With optB88-vdW, we obtain for the point defect v(Ir)^{0} in CuIrCl6 in C2/m, No. 12 (supercell size: 32 atoms) a density of states within about 0.4 eV of the Fermi level of 1.015 states/eV per atom, a spin polarisation near the Fermi level of -4.27 %, a net spin moment of the cell of 1.622 μB and a largest spin moment on one atom of 0.363 μB. With DFT-r2SCAN, we obtain for a neutral Cr vacancy in TaCrAlC in P-6m2 (32-atom cell) a density of states within about 0.4 eV of the Fermi level of 0.394 states/eV per atom, a spin polarisation near the Fermi level of 7.93 % and a largest spin moment on one atom of 2.016 μB. Calculations on the point defect Au(Zn) (site 2 of 3) in BaZn5 in Cmcm, No. 63 (1-in-20 replacement) with DFT-PBEsol yield a density of states within about 0.4 eV of the Fermi level of 0.414 states/eV per atom. Calculations on K3Ta2PbO9 in P-3m1, No. 164 with DFT-HSE06 yield a density of states within about 0.4 eV of the Fermi level of 0.387 states/eV per atom. With N12, we obtain for Ge3Si2C in Cm, No. 8 a density of states within about 0.4 eV of the Fermi level of 0.085 states/eV per atom. Calculations on the point defect Pd(Cu) in MgTiCu4In2 in P4/mmm, No. 123 (1-in-16 replacement) with HISS yield a density of states within about 0.4 eV of the Fermi level of 0.270 states/eV per atom. With DFT-PBEsol, we obtain for the point defect Ni(Co) (site 2 of 3) in RhCo7 in P-6m2, No. 187 (1-in-21 replacement) a density of states within about 0.4 eV of the Fermi level of 1.087 states/eV per atom, a spin polarisation near the Fermi level of -30.12 %, a net spin moment of the cell of 34.99 μB and a largest spin moment on one atom of 1.746 μB. Calculations on the point defect K(Ba) in BaPt2Ga2 in I4/mmm, No. 139 (1-in-5 replacement) with DFT-PBEsol yield a density of states within about 0.4 eV of the Fermi level of 0.518 states/eV per atom. Calculations on the point defect Al(La)^{0} (next to 2 Al, 6 Ga and 4 La) in La3Ga3Al in P-1, No. 2 (supercell size: 28 atoms) with HSEsol yield a density of states within about 0.4 eV of the Fermi level of 0.449 states/eV per atom. Calculations on MgZr9In2 in P4/mmm, No. 123 with HSE12s yield a density of states within about 0.4 eV of the Fermi level of 0.790 states/eV per atom. With DFT-r2SCAN, we obtain for Y3Ni7Ge4 in C2/m a density of states within about 0.4 eV of the Fermi level of 0.660 states/eV per atom. Calculations on CdHgO2 in Pmmn, No. 59 with rev-vdW-DF2 yield a density of states within about 0.4 eV of the Fermi level of 0.328 states/eV per atom. With r2SCAN+rVV10, we obtain for the point defect v(Co)^{0} in a sheet of CoPtSe4 (supercell size: 36 atoms) a density of states within about 0.4 eV of the Fermi level of 0.411 states/eV per atom. Calculations on the point defect Ta(Hf) (15-fold site) in Hf5Ge3 in P63/mcm, No. 193 (1-in-20 replacement) with DFT-HSE06 yield a density of states within about 0.4 eV of the Fermi level of 0.404 states/eV per atom. Calculations on V2Rh2In in I4/mmm, No. 139 with LAK (remark: doubtful: the average over energy may be far from the value at the Fermi level itself, and can even change the other way) yield a density of states within about 0.4 eV of the Fermi level of 0.713 states/eV per atom. With DFT-r2SCAN, we obtain for Co substituting for Fe in UFeAs2 in P4/nmm (12.5% Co) (remark: doubtful) a density of states within about 0.4 eV of the Fermi level of 0.567 states/eV per atom, a spin polarisation near the Fermi level of -49.54 %, a net spin moment of the cell of 2.62 μB and a largest spin moment on one atom of 2.386 μB. With N12, we obtain for Zr substituting for Cr (12-fold site) in Cr in Pm-3n (1 in 32) a density of states within about 0.4 eV of the Fermi level of 0.998 states/eV per atom. Calculations on Y3Co3In in Cmcm, No. 63 with DFT-r2SCAN yield a density of states within about 0.4 eV of the Fermi level of 0.843 states/eV per atom, a spin polarisation near the Fermi level of -26.64 % and a largest spin moment on one atom of 1.317 μB. Calculations on Zr3ZnIn2 in P4/mmm, No. 123 with DFT-PBEsol yield a density of states within about 0.4 eV of the Fermi level of 0.701 states/eV per atom. With r2SCAN+SOC, we obtain for Mg6InSn in P4/mmm, No. 123 (remark: doubtful) a density of states within about 0.4 eV of the Fermi level of 0.423 states/eV per atom. With DFT-PBEsol, we obtain for BaAg2BiAs in P4/nmm, No. 129 a density of states within about 0.4 eV of the Fermi level of 0.270 states/eV per atom. Calculations on Ag substituting for Pd (site 4 of 4) in ZrMn2Pd9 in P4/mmm (1 in 18) with DFT-PBEsol yield a density of states within about 0.4 eV of the Fermi level of 0.664 states/eV per atom, a spin polarisation near the Fermi level of 16.10 %, a net spin moment of the cell of 16.42 μB and a largest spin moment on one atom of 3.895 μB. With LDA (VWN), we obtain for NbNi2Al in P63/mmc, No. 194 a density of states within about 0.4 eV of the Fermi level of 0.582 states/eV per atom. Calculations on Sn2GeSi2 in P-1, No. 2 with DFT-r2SCAN yield a density of states within about 0.4 eV of the Fermi level of 0.067 states/eV per atom. With r2SCAN+rVV10, we obtain for the point defect Fe(Ni) in Sc4IrNi2Cu in R-3m, No. 166 (Fe doping level: 12.5%) a density of states within about 0.4 eV of the Fermi level of 0.556 states/eV per atom. With DFT-r2SCAN, we obtain for Ti4P5 in I4/m, No. 87 a density of states within about 0.4 eV of the Fermi level of 0.392 states/eV per atom. Calculations on Be12Nb in I4/mmm, No. 139 with DFT (LDA) yield a density of states within about 0.4 eV of the Fermi level of 0.197 states/eV per atom. With DFT-r2SCAN, we obtain for Sc2IrAl in P4/mmm a density of states within about 0.4 eV of the Fermi level of 0.438 states/eV per atom. Calculations on a neutral Ta vacancy in Ta4Al5 in I4/mmm (27-atom cell) with DFT-PBEsol yield a density of states within about 0.4 eV of the Fermi level of 0.484 states/eV per atom. Calculations on the point defect Co(Ir) in IrNi6Cu in P4/mmm, No. 123 (1-in-4 replacement) with r2SCAN+rVV10 yield a density of states within about 0.4 eV of the Fermi level of 0.997 states/eV per atom, a spin polarisation near the Fermi level of -54.89 %, a net spin moment of the cell of 21.22 μB and a largest spin moment on one atom of 2.090 μB. With r2SCAN+rVV10, we obtain for Nb2Sn2Te3S3Se2 in Cm, No. 8 a density of states within about 0.4 eV of the Fermi level of 0.390 states/eV per atom and an energy of mixing from NbSnS3Se and NbSnTe3Se in the Pm structure of 14.42 meV/atom. Calculations on Hf2Si in I4/mcm, No. 140 with LAK yield a density of states within about 0.4 eV of the Fermi level of 0.356 states/eV per atom.